CuBaSi in P6$_{3}$/mmc by r2SCAN+rVV10 => modulus of rigidity 24 GPa, E 62 GPa
pyrochlore Y2Hf2O7 in Fd-3m by PBEsol => mean atomic volume 12.8 A^3/atom
ReB2-type WB2 in P63/mmc by r2SCAN => bulk modulus B 323 GPa
Ir$_{5}$CoMg$_{2}$B$_{2}$ in P4/mbm by r2SCAN => formation enthalpy -0.43 eV/atom
ZnV$_{2}$O$_{6}$H$_{2}$ in Pnma by r2SCAN+U => formation enthalpy -1.96 eV/atom
AcN (actinium nitride) in Fm$\bar{3}$m by r2SCAN+rVV10 => calculated E$_{g}$ 0.00 eV
Al$_{4}$CuPtNa$_{2}$Ge$_{2}$(0 0 1) surface in I4/mmm by r2SCAN => electron work function 2.21 eV
AlCdBaF$_{7}$ in P2/c by r2SCAN+rVV10 => ρ$_{calc}$ 5.20 g cm⁻³, E$_{compound}$ − E$_{competing}$ phases 0 meV atom⁻¹, cohesive energy of the solid 4.99 eV/atom
PtKCsTe$_{2}$Se(0 0 1) surface in P$\bar{1}$ by r2SCAN+rVV10 => ionization potential (semilocal DFT) 3.38 eV, electron affinity (semilocal DFT) 2.40 eV
SnHPO3 in Cc by HSE06 => calculated minimum direct band gap 4.64 eV
TaSbO$_{5}$(2 1 $\bar{1}$) surface in P2$_{1}$/c by r2SCAN => surface energy 1.37 J/m²
Lu2Pd in I4/mmm by r2SCAN => ρ$_{calc}$ 10.68 g cm⁻³, cohesive energy of the solid 4.83 eV/atom, total density of states (TDOS) at E$_{F}$ 0.769 per eV per atom
LuHf$_{2}$Pt$_{3}$SnGeBi in C222$_{1}$ by r2SCAN => net spin moment 0.00 Bohr magnetons per atom
SrNaKTeI$_{2}$ in Ibam by r2SCAN+rVV10 => m$_{e}$* 0.60 m_e
In2VO4(AsO4) in Pmma, neutral O vacancy by r2SCAN => change in total supercell magnetisation on introducing a vacancy 0.00 Bohr magnetons
Ni2Pd3Pt5 in P4/mmm by r2SCAN => calculated E$_{g}$ 0.00 eV
Sr4GeP4 in P-43n by the study of doping limits (r2SCAN, against HSE06's band edges) => p-type Fermi level limit above E$_{v}$ 0.04 eV, n-type Fermi-level limit below E$_{C}$ 0.07 eV
CeLi$_{6}$K$_{2}$O$_{6}$ in R$\bar{3}$ by r2SCAN => bulk modulus B 43 GPa
Ga$_{7}$Ir$_{8}$Mg(1 1 0) surface in Pm$\bar{3}$m by r2SCAN => surface energy 1.52 J/m²
Ag$_{23}$PbHgO$_{32}$P$_{7}$(1 0 0) surface in P1 by r2SCAN (remark: may be polar) => surface energy 0.47 J/m²
Nb$_{3}$Ag$_{2}$O$_{7}$F$_{3}$ in P2$_{1}$ by r2SCAN => ρ$_{calc}$ 5.67 g cm⁻³, cohesive energy of the solid 5.63 eV/atom
RhAs (rhodium monoarsenide) in Pnma by HSE06 => ρ$_{calc}$ 9.67 g cm⁻³, E$_{compound}$ − E$_{competing}$ phases 22 meV atom⁻¹; vs observed: density 9.72 g/cm³ (cherepanovite, natural mineral with minor Ru, Pt, Ni, calculated from X-ray cell)
Mg7Be8PbSn16P32 in P-4 by r2SCANh => mean atomic volume 22.5 A^3/atom
TaZrMgLiN$_{4}$ in C2 by r2SCAN => calculated E$_{g}$ 1.16 eV
Zr$_{3}$ScCsN$_{5}$(0001) surface in R3m by r2SCAN+rVV10 => surface energy 0.27 J/m²
TaPtAl in P63/mmc by r2SCAN => bulk modulus B 213 GPa
Sn$_{3}$Hg$_{4}$PbLi$_{8}$Te$_{16}$ in P$\bar{4}$m2 by HSE06 => calculated E$_{g}$ 0.75 eV
AlNiO$_{2}$(01$\bar{1}$5) surface in R$\bar{3}$m, non-spin-polarized by LDA => surface energy 1.77 J/m²
Zr$_{7}$La$_{8}$SrN$_{16}$(1 0 3) surface in P$\bar{1}$ by r2SCAN => surface energy 0.87 J/m²
W$_{2}$Si(1 0 1) surface in P4$_{2}$/mnm by r2SCAN => surface energy 2.28 J/m²
Co2NiGe3 in C2/m by r2SCAN => ρ$_{calc}$ 8.35 g cm⁻³, E$_{compound}$ − E$_{competing}$ phases 42 meV atom⁻¹, cohesive energy of the solid 4.41 eV/atom, total density of states (TDOS) at E$_{F}$ 0.33 per eV per atom
Ag$_{2}$Ge$_{13}$O$_{24}$ in P2$_{1}$/c by PBEsol => ρ$_{calc}$ 6.27 g cm⁻³, E$_{compound}$ − E$_{competing}$ phases 30 meV atom⁻¹, total density of states (TDOS) at E$_{F}$ 0.01 per eV per atom